DFT results

When unstrained CdIn2Se4 (β, I-4) is measured, the band gap is 1.3 eV (indirect, absorption edge). At the DFT-LDA level, CdIn2Se4 [I-4] (on the lattice of CdGa2Se4) shows a calculated energy gap of 0.63 eV.
At the HSE06 hybrid DFT level, half-Heusler CoTiSb ((001)-plane biaxial strain: +2.4%) shows a calculated energy gap of 1.30 eV.
At the HSE06 hybrid DFT level, GaAl2P2As [I-4m2] shows a calculated energy gap of 2.23 eV.
Experimentally, NaBr (NaCl structure, Fm-3m) at ambient pressure has a band gap of 7.5 eV. At the HSE06 hybrid DFT level, NaCl-type NaBr (pressurized to 1.5 GPa) shows a calculated energy gap of 5.50 eV.